Calculations on Fe5Co2Pt (space group I-4m2) with r²SCAN (remark: doubtful: the cells may differ in a second way, such as a distortion that only some of them made, so their differences needn't come from the stated change) yield a net magnetization of 2.25 Bohr magnetons per atom.
With LDA, we obtain for orthorhombic Pt$_{5}$Cr (space group Cmmm) a net magnetization of 0.37 Bohr magnetons per atom.
Calculations on tetragonal Ga$_{2}$CuIr$_{2}$CrHf$_{2}$ (space group P$\bar{4}$m2) with v2-sregTM yield a net magnetization of 0.23 Bohr magnetons per atom.
Calculations on TiFe4In (space group F-43m) (+1.6% biaxial strain in the (111) plane) with OFR2 (remark: doubtful) yield a net magnetization of 1.07 Bohr magnetons per atom.
Calculations on tetragonal NiCo$_{2}$Ru$_{2}$ (space group I4mm) with r²SCAN (remark: doubtful) yield a net magnetization of 0.98 Bohr magnetons per atom.
With HSE06, we obtain for AlCrNi2C (space group P4/mmm) a net magnetization of 0.32 Bohr magnetons per atom.
With r²SCAN, we obtain for tetragonal FeRh$_{4}$La$_{2}$As$_{3}$ (space group P$\bar{4}$m2) a net magnetization of 0.29 Bohr magnetons per atom.
Calculations on Hf4CrC2N3 (space group I4mm) with r²SCAN (remark: not the ground state) yield a net magnetization of 0.27 Bohr magnetons per atom.
Calculations on trigonal CuNiRh$_{4}$ (space group P3m1) (-2.4% uniaxial strain along [0001]) with r²SCAN yield a net magnetization of 0.67 Bohr magnetons per atom.
With PBEsol, we obtain for trigonal Ni$_{2}$Pd (space group P$\bar{3}$m1) (+1.5% biaxial strain in the (0001) plane) (remark: doubtful) a net magnetization of 0.56 Bohr magnetons per atom.
With HSE12s, we obtain for monoclinic CuNi$_{3}$Co$_{3}$ (space group Cm) a net magnetization of 1.26 Bohr magnetons per atom.
Calculations on C15 Rh$_{2}$Eu (-1.2% biaxial strain in the (001) plane) with PBEsol+U yield a net magnetization of 2.20 Bohr magnetons per atom.
With PBEsol, we obtain for Ba2FeNbO6 (space group P4/mmm) (P4/mmm order with 67% unlike pairs) a net magnetization of 0.43 Bohr magnetons per atom.
Calculations on hexagonal In$_{3}$Ni$_{2}$Ti$_{3}$ (space group P$\bar{6}$2m) with r²SCAN yield a net magnetization of 0.22 Bohr magnetons per atom.
Calculations on Fe2InSi (space group P4/mmm) (on the lattice of Fe2AlSi) with r2SCAN+SOC yield a net magnetization of 0.09 Bohr magnetons per atom.
With WC, we obtain for cubic Mn$_{2}$Ti (space group Fd$\bar{3}$m) (spins up-up-down-down) a net magnetization of 0.00 Bohr magnetons per atom.